formula; symmetry; system; method; remark; isotropic ¹¹⁵In hyperfine coupling a [MHz]; axial ¹¹⁵In hyperfine coupling b (A∥ = a + 2b) [MHz]
bixbyite In2O3; Ia-3; F on O's site next to a vacancy of In, charge -1, spin 1/2, on the In site with 6 O at a mean 2.19 Å, about C1 symmetry, nucleus: In with 6 O at 2.05 to 2.28 Å, 2.28 Å from the atom with the most spin; DD-PBE0 on HSE06 geometries; "this charge is never the stable one; the isotropic part lacks core polarization"; -54.3; -2.09
InGaZnO4; P2/m; interstitial N, Ga and Zn ordered in rows, charge +1, spin 1, about Cs symmetry, nucleus: In with 5 O at 2.09 to 2.26 Å and 1 N at 2.26 Å, 2.26 Å from the atom with the most spin, mean of 2 alike; r²SCAN on HSE06 geometries; "this charge is never the stable one; the isotropic part lacks core polarization"; 55.0; 12.0
zinc-blende indium phosphide; F-43m; V_In, charge -1, spin 1, about C2v symmetry, nucleus: In with 4 P at 2.53 to 2.59 Å, 4.86 Å from the atom with the most spin, mean of 4 alike; PBEsol on HSE06 geometries; "a lower, rearranged state exists; the ground state is unsure; the isotropic part lacks core polarization"; 11.3; 2.53
monoclinic hafnium oxide; P2_1/c; In_Hf, charge +1, spin 1, about C1 symmetry, nucleus: In with 7 O at 2.08 to 2.50 Å, part of the defect, 2.21 Å from the atom with the most spin; PBEsol on HSE06 geometries; "a lower, rearranged state exists; the isotropic part lacks core polarization"; -76.6; 1.54
α-alumina; -; In_Al, charge +1, spin 1/2, about C1 symmetry, nucleus: In with 6 O at 1.99 to 2.37 Å, part of the defect, 2.37 Å from the atom with the most spin; HSE06; the isotropic part lacks core polarization; -160; 4.49